DFT results

[r2SCAN with HSE06 band edges] Ho₃PrS₆ (space group P2₁/m, monoclinic), Pr vacancy defect (remark: further charges may be stable; 4f levels left out): (1-/1+) transition level above the valence band = 0.63 eV, (1-/1+) transition level below the conduction band = 1.16 eV, (3-/1-) transition level above the valence band = 0.95 eV, (3-/1-) transition level below the conduction band = 0.84 eV